Calculated properties

[vdW-DF2] tetragonal Ta1 Ti2 W3 in P4/mmm: atomic volume = 17.3 A^3/atom